DFT results

crystal  symmetry  case  method  lattice parameter a [angstrom]  b [angstrom]  lattice constant c [angstrom]  volumetric mass density [g/cc]  average distance from each atom to its closest neighbor [angstrom]  shortest bond length from Pb to its first coordination sphere [angstrom]
PbSn4S2Se3  #44  at 3 GPa  r2SCAN  4.150  5.874  20.75  6.455  2.903  2.929